First-principles data

Q: What does r2SCAN meta-GGA give for Pd2Cu5Au (space group I4/mmm)?
A: The interband ε2 (0.5 eV) is 23, the interband ε2 (0.75 eV) is 9.2, the interband ε2 (1 eV) is 13, the interband ε2 (1.25 eV) is 25, the interband ε2 (1.5 eV) is 26 and the interband ε2 (2 eV) is 16.

Q: What does r2SCAN meta-GGA give for Nb6PdPt (space group Pm-3)?
A: The interband ε2 (0.5 eV) is 120, the interband ε2 (0.75 eV) is 87, the interband ε2 (1 eV) is 70, the interband ε2 (1.25 eV) is 54, the interband ε2 (1.5 eV) is 50 and the interband ε2 (2 eV) is 35.

Q: What does r2SCAN meta-GGA give for Pd4Pt2Bi (space group C2/m)?
A: The interband ε2 (3 eV) is 11 and the interband ε2 (5 eV) is 6.1.

Q: What does r2SCAN meta-GGA give for CuTi4N2S (space group P-6m2)?
A: The interband ε2 (3 eV) is 12 and the interband ε2 (5 eV) is 8.1.

Task: estimate the r2SCAN meta-GGA result for Ta4W3Pt (space group Pmmm).
Answer: interband ε2 (3 eV) 15 and interband ε2 (5 eV) 17

Task: estimate the r2SCAN meta-GGA result for Sr2Mg3 (space group Fdd2).
Answer: interband ε2 (3 eV) 3.5 and interband ε2 (5 eV) 1.9

Q: What does r2SCAN meta-GGA give for CaMg3Ag2 (space group P63/mmc)?
A: The interband ε2 (3 eV) is 4.0 and the interband ε2 (5 eV) is 2.3.

Task: estimate the r2SCAN+rVV10 result for La5P4S (space group I4/mmm).
Answer: interband ε2 (3 eV) 6.2 and interband ε2 (5 eV) 6.5

Task: estimate the r2SCAN meta-GGA result for Y8P3OSe4 (space group R-3m).
Answer: interband ε2 (0.5 eV) 39, interband ε2 (0.75 eV) 18, interband ε2 (1 eV) 12, interband ε2 (1.25 eV) 5.4, interband ε2 (1.5 eV) 5.4 and interband ε2 (2 eV) 3.5

Task: estimate the r2SCAN meta-GGA result for Zn6Ga5 (space group C2/m).
Answer: interband ε2 (0.5 eV) 215, interband ε2 (0.75 eV) 123, interband ε2 (1 eV) 89, interband ε2 (1.25 eV) 76, interband ε2 (1.5 eV) 62 and interband ε2 (2 eV) 30

Task: estimate the r2SCAN meta-GGA result for Ca2Pt4GeAs3 (space group P-4m2).
Answer: interband ε2 (3 eV) 8.1 and interband ε2 (5 eV) 6.7

Q: What does r2SCAN meta-GGA give for VFeRh2 (space group I4/mmm)?
A: The interband ε2 (3 eV) is 23 and the interband ε2 (5 eV) is 7.7.

Q: What does r2SCAN meta-GGA give for Y3Pt2Sn3 (space group Cmcm)?
A: The interband ε2 (3 eV) is 13 and the interband ε2 (5 eV) is 8.7.

Task: estimate the r2SCAN meta-GGA result for Ru5Pt (space group Amm2).
Answer: interband ε2 (3 eV) 33 and interband ε2 (5 eV) 8.4

Task: estimate the r2SCAN meta-GGA result for MgPd2Sb2 (space group Pmmn).
Answer: interband ε2 (0.5 eV) 89, interband ε2 (0.75 eV) 53, interband ε2 (1 eV) 39, interband ε2 (1.25 eV) 30, interband ε2 (1.5 eV) 19 and interband ε2 (2 eV) 12

Task: estimate the r2SCAN meta-GGA result for ScZr2Ru2 (space group Cmcm).
Answer: interband ε2 (0.5 eV) 51, interband ε2 (0.75 eV) 34, interband ε2 (1 eV) 31, interband ε2 (1.25 eV) 33, interband ε2 (1.5 eV) 31 and interband ε2 (2 eV) 23

Q: What does r2SCAN meta-GGA give for Y3AuAl3Ge2 (space group P-62m)?
A: The interband ε2 (0.5 eV) is 42, the interband ε2 (0.75 eV) is 22, the interband ε2 (1 eV) is 27, the interband ε2 (1.25 eV) is 35, the interband ε2 (1.5 eV) is 25 and the interband ε2 (2 eV) is 20.

Q: What does r2SCAN meta-GGA give for Zr3CoB7 (space group Cmcm)?
A: The interband ε2 (3 eV) is 14 and the interband ε2 (5 eV) is 9.6.

Q: What does r2SCAN meta-GGA give for ErRu2Ge2 (space group I4/mmm)?
A: The interband ε2 (0.5 eV) is 28, the interband ε2 (0.75 eV) is 36, the interband ε2 (1 eV) is 20, the interband ε2 (1.25 eV) is 14, the interband ε2 (1.5 eV) is 10 and the interband ε2 (2 eV) is 16.

Task: estimate the r2SCAN meta-GGA result for Sr2Ag6Sn (space group P-3m1).
Answer: interband ε2 (3 eV) 5.7 and interband ε2 (5 eV) 3.6

Task: estimate the r2SCAN meta-GGA result for Sr2Pd6AuSb (space group C2/m).
Answer: interband ε2 (3 eV) 9.6 and interband ε2 (5 eV) 3.7

Q: What does r2SCAN meta-GGA give for Zr5Pb3S (space group P63/mcm)?
A: The interband ε2 (3 eV) is 14 and the interband ε2 (5 eV) is 13.

Task: estimate the r2SCAN meta-GGA result for HoNiGe3 (space group Cmmm).
Answer: interband ε2 (0.5 eV) 31, interband ε2 (0.75 eV) 27, interband ε2 (1 eV) 21, interband ε2 (1.25 eV) 26, interband ε2 (1.5 eV) 24 and interband ε2 (2 eV) 22

Q: What does r2SCAN+rVV10 give for LaSbSe (space group Imm2)?
A: The interband ε2 (0.5 eV) is 90, the interband ε2 (0.75 eV) is 11, the interband ε2 (1 eV) is 8.7, the interband ε2 (1.25 eV) is 12, the interband ε2 (1.5 eV) is 6.2 and the interband ε2 (2 eV) is 3.8.

Q: What does r2SCAN+rVV10 give for SrLaCu2Sb2 (space group P-3m1)?
A: The interband ε2 (0.5 eV) is 8.3, the interband ε2 (0.75 eV) is 5.7, the interband ε2 (1 eV) is 5.6, the interband ε2 (1.25 eV) is 2.3, the interband ε2 (1.5 eV) is 8.3 and the interband ε2 (2 eV) is 16.

Q: What does r2SCAN meta-GGA give for Sc10PdAg3 (space group P63/mmc)?
A: The interband ε2 (0.5 eV) is 58, the interband ε2 (0.75 eV) is 49, the interband ε2 (1 eV) is 36, the interband ε2 (1.25 eV) is 28, the interband ε2 (1.5 eV) is 28 and the interband ε2 (2 eV) is 19.

Task: estimate the r2SCAN meta-GGA result for LaPtZnGe2 (space group I-4m2).
Answer: interband ε2 (3 eV) 16 and interband ε2 (5 eV) 10

Q: What does r2SCAN meta-GGA give for La2ScHfPt2 (space group Ibam)?
A: The interband ε2 (0.5 eV) is 42, the interband ε2 (0.75 eV) is 19, the interband ε2 (1 eV) is 12, the interband ε2 (1.25 eV) is 14, the interband ε2 (1.5 eV) is 18 and the interband ε2 (2 eV) is 19.

Task: estimate the r2SCAN+rVV10 result for BaCaBi (space group I4/mmm).
Answer: interband ε2 (3 eV) 13 and interband ε2 (5 eV) 6.2

Q: What does r2SCAN+rVV10 give for PdAu2Bi2Sb2 (space group C2/m)?
A: The interband ε2 (3 eV) is 13 and the interband ε2 (5 eV) is 5.6.

Task: estimate the r2SCAN meta-GGA result for CaMg2Rh2 (space group P4/mbm).
Answer: interband ε2 (3 eV) 11 and interband ε2 (5 eV) 4.3

Task: estimate the r2SCAN meta-GGA result for SrPd3Ga9 (space group C2/m).
Answer: interband ε2 (3 eV) 13 and interband ε2 (5 eV) 7.1